{"formula": "ferroelectric NbLiO3", "sg": "No. 161", "xc": "PBE", "relative energy E_rel (reference: R-3c structure) [meV per atom]": -29.57}
{"formula": "cubic perovskite AlYO3", "sg": "No. 221", "xc": "RPBE", "remark": "doubtful: it includes the strain energy of another functional's geometry", "relative energy E_rel (reference: R-3c structure) [meV per atom]": 102.1}
{"formula": "In2O3", "sg": "No. 62", "xc": "PBEsol", "relative energy E_rel (reference: R-3c structure) [meV per atom]": 185.9}
{"formula": "InF3", "sg": "Pm-3m", "xc": "PBEsol", "relative energy E_rel (reference: R-3c structure) [meV per atom]": 14.72}
{"formula": "B-type Sc2O3", "sg": "C2/m", "xc": "MACE-MPA-0 (machine-learned potential)", "relative energy E_rel (reference: R-3c structure) [meV per atom]": 35.15}
{"formula": "LaCuO3", "sg": "Pm-3m", "case": "started as P4/mmm", "xc": "LDA", "remark": "doubtful: it includes the strain energy of another functional's geometry", "relative energy E_rel (reference: R-3c structure) [meV per atom]": 10.65}
{"formula": "GaLaO3", "sg": "No. 74", "xc": "PBEsol", "remark": "doubtful: it includes the strain energy of another functional's geometry", "relative energy E_rel (reference: R-3c structure) [meV per atom]": -0.63}
{"formula": "BiNaO3", "sg": "No. 161", "case": "relaxed from R3c", "xc": "LAK", "remark": "doubtful: it includes the strain energy of another functional's geometry", "relative energy E_rel (reference: R-3c structure) [meV per atom]": -14.11}
{"formula": "AlLaO3", "sg": "No. 74", "xc": "PET-MAD-S 1.6 (machine-learned potential)", "relative energy E_rel (reference: R-3c structure) [meV per atom]": 0.09}
{"formula": "Al2O3", "sg": "R-3", "xc": "TPSS", "remark": "doubtful: it includes the strain energy of another functional's geometry", "relative energy E_rel (reference: R-3c structure) [meV per atom]": 75.82}
{"formula": "AlLuO3", "sg": "No. 161", "xc": "PBE", "relative energy E_rel (reference: R-3c structure) [meV per atom]": -12.21}
{"formula": "CaIrO3-type Ga2O3", "sg": "No. 63", "xc": "PBE+D3", "remark": "doubtful: it includes the strain energy of another functional's geometry", "relative energy E_rel (reference: R-3c structure) [meV per atom]": 206.0}
{"formula": "Be2KBO3F2", "sg": "No. 155", "case": "starting from the C2 structure", "xc": "revTPSS", "remark": "doubtful: it includes the strain energy of another functional's geometry", "relative energy E_rel (reference: R-3c structure) [meV per atom]": -0.01}